{"formula": "LaRu3GeSi", "sg": "No. 191", "xc": "DFT (PBEsol)", "mass per unit volume [g/cm³]": 8.985, "average nearest-neighbor distance [angstrom]": 2.559, "lattice constant a [angstrom]": 5.610, "length of lattice vector c [angstrom]": 7.362}
{"formula": "Ru2PtNiSi4", "sg": "Pm", "xc": "DFT (PBE)", "mass per unit volume [g/cm³]": 8.562, "average nearest-neighbor distance [angstrom]": 2.394, "lattice constant a [angstrom]": 5.547, "unit-cell edge length b [angstrom]": 3.128, "length of lattice vector c [angstrom]": 6.351, "∠(a, c) of the conventional cell [deg]": 90.05}
{"formula": "AgAuNi2In8", "sg": "No. 89", "xc": "DFT (PBEsol)", "mass per unit volume [g/cm³]": 9.371, "average nearest-neighbor distance [angstrom]": 2.779, "lattice constant a [angstrom]": 6.675, "length of lattice vector c [angstrom]": 5.333, "Ni-site bond length averaged over the 10 nearest neighbours [angstrom]": 2.807}
{"formula": "PtRu3Ge2Si2", "sg": "Amm2", "xc": "DFT (PBE)", "mass per unit volume [g/cm³]": 10.12, "average nearest-neighbor distance [angstrom]": 2.495, "lattice constant a [angstrom]": 3.722, "unit-cell edge length b [angstrom]": 5.852, "length of lattice vector c [angstrom]": 10.54, "average Ru-site bond length (first coordination sphere) [angstrom]": 2.672}
{"formula": "ordered CdS0.6Se0.4", "sg": "No. 160", "xc": "DFT (PBE)", "mass per unit volume [g/cm³]": 4.908, "average nearest-neighbor distance [angstrom]": 2.594, "lattice constant a [angstrom]": 4.274, "length of lattice vector c [angstrom]": 52.37, "Cd-site bond length averaged over the 4 nearest neighbours [angstrom]": 2.619}
{"formula": "MoMnN", "sg": "P2/c", "xc": "DFT (PBE)", "mass per unit volume [g/cm³]": 8.276, "average nearest-neighbor distance [angstrom]": 2.017, "lattice constant a [angstrom]": 4.938, "unit-cell edge length b [angstrom]": 5.712, "length of lattice vector c [angstrom]": 4.900, "∠(a, c) of the conventional cell [deg]": 106.8}
{"formula": "SrCaZr2O6", "sg": "No. 123", "xc": "DFT (PBE)", "mass per unit volume [g/cm³]": 4.731, "average nearest-neighbor distance [angstrom]": 2.239, "lattice constant a [angstrom]": 4.146, "length of lattice vector c [angstrom]": 8.292, "Sr-site bond length averaged over the 12 nearest neighbours [angstrom]": 2.948}
{"formula": "MoSb2", "sg": "Pnnm", "xc": "DFT (PBEsol)", "mass per unit volume [g/cm³]": 8.181, "average nearest-neighbor distance [angstrom]": 2.693, "lattice constant a [angstrom]": 6.290, "unit-cell edge length b [angstrom]": 6.887, "length of lattice vector c [angstrom]": 3.181, "Mo-site bond length averaged over the 6 nearest neighbours [angstrom]": 2.711}
{"formula": "gallium(III) antimonide", "sg": "No. 205", "xc": "DFT (PBEsol)", "mass per unit volume [g/cm³]": 6.114, "average nearest-neighbor distance [angstrom]": 2.643, "lattice constant a [angstrom]": 7.465, "minimum nearest-neighbour distance for Ga [angstrom]": 2.643, "lab value": "GaSb (F-43m): density 5.6137 g/cm³ (single crystal, 298 K)"}
{"formula": "ordered Al0.5In0.5N", "sg": "No. 8", "xc": "DFT (PBEsol)", "mass per unit volume [g/cm³]": 6.729, "average nearest-neighbor distance [angstrom]": 2.112, "lattice constant a [angstrom]": 16.12, "unit-cell edge length b [angstrom]": 3.072, "length of lattice vector c [angstrom]": 5.380, "∠(a, c) of the conventional cell [deg]": 109.3}
{"formula": "HfWN2", "sg": "No. 40", "xc": "DFT (PBE)", "mass per unit volume [g/cm³]": 14.67, "average nearest-neighbor distance [angstrom]": 2.204, "lattice constant a [angstrom]": 5.803, "unit-cell edge length b [angstrom]": 5.941, "length of lattice vector c [angstrom]": 10.26}
{"formula": "PbZnAsI", "sg": "No. 25", "xc": "DFT (PBEsol)", "mass per unit volume [g/cm³]": 5.908, "average nearest-neighbor distance [angstrom]": 2.587, "lattice constant a [angstrom]": 4.217, "unit-cell edge length b [angstrom]": 4.252, "length of lattice vector c [angstrom]": 7.437, "Pb-site bond length averaged over the 4 nearest neighbours [angstrom]": 3.119}